DFT results

Crystal	Case	Functional	Magnetization integrated over the atomic spheres of the Al at 6.11 fs [μ_B]	Magnetization integrated over the atomic spheres of the Al at 11.86 fs [μ_B]	Magnetization integrated over the atomic spheres of the Al at 18.24 fs [μ_B]	Magnetization integrated over the atomic spheres of the Al at 25.38 fs [μ_B]	Magnetization integrated over the atomic spheres of the Al at 34.5 fs [μ_B]	Magnetization integrated over the atomic spheres of the Al at 43.03 fs [μ_B]
bare (10-10)-oriented AlN surface	recoil ejection of Al from the surface, PKA: Al, 3 Al-N bonds to the surface, depth 0.21 Å below the highest atom, recoil energy 15.51 eV at polar angle 25° from the outward normal, random unblocked azimuth, 0.93 nm² cell, 0 K, single MD trajectory	r2SCAN molecular dynamics	0.00	0.17	0.20	0.02	0.01	0.01